Computed values

Q: What does DFT-r2SCAN give for Rh$_\text{Ga}$ in monoclinic ZnGaInO$_{4}$ (space group P2/m, monoclinic) (with its cations ordered, in its lowest form at each charge) (remark: the supercell may bias an open shell's anisotropy; not checked against measurements)?
A: The slope of the formation energy with tensile biaxial strain in the (001) plane (charge 0) is -82 meV/% and the slope of the formation energy with tensile strain under uniaxial stress along [100] (charge 0) is -19 meV/%.